Computed values

CaMgGe in F-43m, -3% biaxial strain in the (111) plane, other dimensions held by SevenNet-0 (machine-learned potential) -> strain-induced change in total energy 15.36 meV/atom, direction-averaged in-plane stress σ_ip (positive for tension) -3.401 GPa
LaYTaNbO8 in P2, -0.75% biaxial strain in the (001) plane by CHGNet 0.3.0+D3(BJ) (machine-learned potential) -> strain-induced change in total energy 0.712 meV/atom, direction-averaged in-plane stress σ_ip (positive for tension) -1.179 GPa
CsKTeCl6 in F-43m, uniaxial strain ε = -1% along [110] by PET-MAD-S 1.6 (machine-learned potential) -> strain-induced change in total energy 0.202 meV/atom, uniaxial normal stress (compression negative) -0.212 GPa
ZrNb5 in P2/m, uniaxial strain ε = +0.75% along [010] by ADP (force field) -> strain-induced change in total energy 0.334 meV/atom, uniaxial normal stress (compression negative) 0.790 GPa
B20 cobalt monogermanide in P2_13, +1.8% shear deformation between [001] and [110] by LDA -> strain-induced change in total energy 1.175 meV/atom, τ 1.790 GPa
CrAlB3 in Cm, biaxially strained by -2% in the (001) plane by MACE-MPA-0 (machine-learned potential) -> strain-induced change in total energy 11.22 meV/atom, direction-averaged in-plane stress σ_ip (positive for tension) -10.42 GPa
CuPt-ordered Ga2PAs, uniaxial strain ε = -1% along [11-20] by GFN1-xTB (tight binding) -> strain-induced change in total energy 0.662 meV/atom, uniaxial normal stress (compression negative) -0.935 GPa
Ga3AlP3As in R3m, -3% biaxial strain in the (11-20) plane by GFN1-xTB (tight binding) -> strain-induced change in total energy 17.43 meV/atom, direction-averaged in-plane stress σ_ip (positive for tension) -4.275 GPa
GeSi3 in P2/m, -2.4% biaxial strain in (100), no Poisson relaxation by PBEsol -> strain-induced change in total energy 17.20 meV/atom, direction-averaged in-plane stress σ_ip (positive for tension) -5.905 GPa
zinc blende SnSi, biaxially strained by -4.5% in the (111) plane by GFN1-xTB (tight binding) -> strain-induced change in total energy 37.47 meV/atom, direction-averaged in-plane stress σ_ip (positive for tension) -4.911 GPa
WMoS4 in P-6m2, biaxially strained by +2% in the (0001) plane by GFN1-xTB (tight binding) (remark: doubtful: it relaxed to a cell whose proportions differ from the given one's by over 8%) -> strain-induced change in total energy 8.872 meV/atom, direction-averaged in-plane stress σ_ip (positive for tension) 3.979 GPa
PtSn4-type IrSn4, biaxially strained by +1.5% in the (001) plane by MACE-MPA-0 (machine-learned potential) -> strain-induced change in total energy 3.648 meV/atom, direction-averaged in-plane stress σ_ip (positive for tension) 1.605 GPa
InAlO3 in R32, biaxially strained by -1.5% in the (11-20) plane by PBE -> strain-induced change in total energy 5.134 meV/atom, direction-averaged in-plane stress σ_ip (positive for tension) -4.940 GPa
3C-SiC in F-43m, +1% biaxial strain in the (001) plane by MACE-MPA-0 (machine-learned potential) -> strain-induced change in total energy 2.294 meV/atom, direction-averaged in-plane stress σ_ip (positive for tension) 3.452 GPa
TiV3O6 in R3, biaxially strained by +1% in the (0001) plane by MACE-MPA-0 (machine-learned potential) -> strain-induced change in total energy 1.909 meV/atom, direction-averaged in-plane stress σ_ip (positive for tension) 2.837 GPa
diantimony tritelluride in R-3m, biaxially strained by -1.5% in the (0001) plane by LDA -> strain-induced change in total energy 3.183 meV/atom, direction-averaged in-plane stress σ_ip (positive for tension) -1.067 GPa
HfZrCo6B in P4mm, biaxially strained by -3.6% in the (100) plane by PET-OMat-S (machine-learned potential) -> strain-induced change in total energy 39.58 meV/atom, direction-averaged in-plane stress σ_ip (positive for tension) -15.61 GPa
SiGe in P3m1, +1.6% biaxial strain in (0001), no Poisson relaxation by PBEsol -> strain-induced change in total energy 6.871 meV/atom, direction-averaged in-plane stress σ_ip (positive for tension) 3.131 GPa
MgCdSn2O6 in Pmn2_1, biaxially strained by -1.5% in the (001) plane by PBEsol -> strain-induced change in total energy 5.354 meV/atom, direction-averaged in-plane stress σ_ip (positive for tension) -4.792 GPa
Au3Pd2Cu2Al2 in P3m1, +1.5% uniaxial strain along [0001], other dimensions held by EAM (force field) -> strain-induced change in total energy 1.834 meV/atom, uniaxial normal stress (compression negative) 2.471 GPa
Hf2SSe3 in P3m1, -1.5% biaxial strain in the (0001) plane, other dimensions held by PBE+D3(BJ) -> strain-induced change in total energy 5.158 meV/atom, direction-averaged in-plane stress σ_ip (positive for tension) -2.383 GPa
TiPtAl2 in Fm-3m, +1% uniaxial strain along [110] by CHGNet 0.3.0 (machine-learned potential) -> strain-induced change in total energy -2.382 meV/atom, uniaxial normal stress (compression negative) -2.015 GPa
WNb3 in P4/mmm, +1.6% biaxial strain in (100), no Poisson relaxation by PET-OMat-S (machine-learned potential) -> strain-induced change in total energy 10.76 meV/atom, direction-averaged in-plane stress σ_ip (positive for tension) 5.936 GPa
SrHF in F-43m, +0.75% biaxial strain in the (001) plane by LAK -> strain-induced change in total energy 0.439 meV/atom, direction-averaged in-plane stress σ_ip (positive for tension) 0.832 GPa
Ga2TeSe in P-3m1, uniaxial strain ε = -3.6% along [0001] by MACE-MPA-0+D3(BJ) (machine-learned potential) -> strain-induced change in total energy 4.894 meV/atom, uniaxial normal stress (compression negative) -1.492 GPa
dimagnesium silicate in P-3m1, uniaxial strain ε = +1% along [0001] by MACE-MPA-0 (machine-learned potential) -> strain-induced change in total energy 0.988 meV/atom, uniaxial normal stress (compression negative) 2.930 GPa
InSbSeTe2, 2D sheet, biaxial strain ε_∥ = +0.5% by PBE -> strain-induced change in total energy 0.176 meV/atom, avg. in-plane σ_2D (tension > 0) 0.378 N/m
InGaAlP3 in P3m1, -1% biaxial strain in the (0001) plane by PET-OMat-S (machine-learned potential) -> strain-induced change in total energy 2.210 meV/atom, direction-averaged in-plane stress σ_ip (positive for tension) -1.588 GPa
tetragonal lanthanum oxide chloride, +4.5% biaxial strain in (100), no Poisson relaxation by PBE -> strain-induced change in total energy 30.49 meV/atom, direction-averaged in-plane stress σ_ip (positive for tension) 4.814 GPa
alpha-ditin pyrophosphate, biaxially strained by -1.5% in the (001) plane by PET-OMat-S (machine-learned potential) -> strain-induced change in total energy 1.597 meV/atom, direction-averaged in-plane stress σ_ip (positive for tension) -1.075 GPa
CdSn5O6 in Cm, +1.5% uniaxial strain along [100], other dimensions held by PBE+D3(BJ) -> strain-induced change in total energy 0.919 meV/atom, uniaxial normal stress (compression negative) 1.225 GPa
Si4C in Cm, biaxially strained by +1% in the (0001) plane by GFN1-xTB (tight binding) -> strain-induced change in total energy 2.146 meV/atom, direction-averaged in-plane stress σ_ip (positive for tension) 2.030 GPa